DFT results

Compound	Space group	System	Functional	Remark	Result
WS2	-	knocked-on sulfur atom, 2H stacking, PKA with 3 bonded W, 150-atom cell, 0 K, lattice from r2SCAN+rVV10, launched along [0.7 0.3 -1 0.48] (31° from a bonded neighbour), path 0.8 Å from the S atom 4.4 Å in front, one trajectory with 56.3 eV recoil energy	r²SCAN molecular dynamics	-	distance of the struck atom from its site (at 39.24 fs) 4.24 Å; distance of the struck atom from its site (at 58.14 fs) 5.54 Å; distance of the struck atom from its site (at 89.43 fs) 6.57 Å; distance of the struck atom from its site (at 133.63 fs) 6.21 Å; distance of the struck atom from its site (at 197.01 fs) 7.00 Å; distance of the struck atom from its site (at 293.95 fs) 6.59 Å
InGaZnO4	-	recoiling O atom, layered, Ga/Zn-ordered structure, axes b < a < c, bonded to 2 Ga and 2 Zn, 182-atom cell at 0 K, kicked along [0.39 -1 -0.17], 62° from pointing at a bonded neighbour, on a line that passes 0.5 Å from the O atom 4.2 Å ahead, one trajectory after a recoil of 14.3 eV	r²SCAN molecular dynamics	may be off, as a trajectory didn't conserve energy well	distance of the struck atom from its site (at 312.65 fs) 3.56 Å
MoS2	-	knocked-on sulfur atom, 2H stacking, PKA with 3 bonded Mo, 150-atom cell, 0 K, lattice from r2SCAN+rVV10, launched along [-0.11 -0.89 1 -0.55] (104° from a bonded neighbour), path 1.1 Å from the S atom 4.7 Å in front, one trajectory with 14.3 eV recoil energy	r²SCAN molecular dynamics	-	distance of the struck atom from its site (at 39.93 fs) 2.89 Å; distance of the struck atom from its site (at 61.12 fs) 3.44 Å; distance of the struck atom from its site (at 90.46 fs) 3.72 Å; distance of the struck atom from its site (at 132.38 fs) 4.70 Å; distance of the struck atom from its site (at 200.55 fs) 5.20 Å; distance of the struck atom from its site (at 295.64 fs) 5.11 Å
Sb2Te3	-	knocked-on antimony atom, tetradymite structure, 6-fold coordinated by Te, 140-atom supercell at 0 K, r2SCAN+rVV10 lattice constants, recoil ~3° from [10-10] and 42° from a bond direction, impact parameter 2.1 Å with the Te atom 2.4 Å ahead, single trajectory at 9.95 eV recoil energy	r²SCAN molecular dynamics	-	distance of the struck atom from its site (at 8.03 fs) 0.32 Å; distance of the struck atom from its site (at 10.9 fs) 0.43 Å; distance of the struck atom from its site (at 16.71 fs) 0.65 Å; distance of the struck atom from its site (at 22.72 fs) 0.88 Å; distance of the struck atom from its site (at 35.83 fs) 1.32 Å; distance of the struck atom from its site (at 51.38 fs) 1.75 Å
GaSb	F-43m, #216	knocked-on antimony atom, E_PKA = 15.7 eV, one run, T = 0 K, 144 atoms, CN = 4 (Ga), initial velocity ≈3° off [110] and 33° off the PKA→bonded neighbor vector, impact parameter b = 0.2 Å to Sb 4.3 Å ahead	r²SCAN molecular dynamics	-	distance of the struck atom from its site (at 7.47 fs) 0.37 Å; distance of the struck atom from its site (at 12.12 fs) 0.59 Å; distance of the struck atom from its site (at 17 fs) 0.81 Å; distance of the struck atom from its site (at 25.07 fs) 1.14 Å; distance of the struck atom from its site (at 34.29 fs) 1.46 Å; distance of the struck atom from its site (at 50.88 fs) 1.96 Å
Si2N2O	-	knocked-on nitrogen atom, sinoite-type, c < b < a setting, 3-coordinated by Si, 200-atom cell, T = 0 K, PKA aimed ~3° off a bond axis, towards the bonded neighbour, 3° from the closest bond direction, 167° from c, passing 0.1 Å from the Si atom 1.7 Å ahead, one run, E_PKA = 74 eV	r²SCAN molecular dynamics	-	distance of the struck atom from its site (at 26.08 fs) 1.50 Å; distance of the struck atom from its site (at 38.86 fs) 2.30 Å; distance of the struck atom from its site (at 58.28 fs) 2.81 Å; distance of the struck atom from its site (at 88.49 fs) 3.26 Å; distance of the struck atom from its site (at 130.7 fs) 2.88 Å; distance of the struck atom from its site (at 195.63 fs) 2.96 Å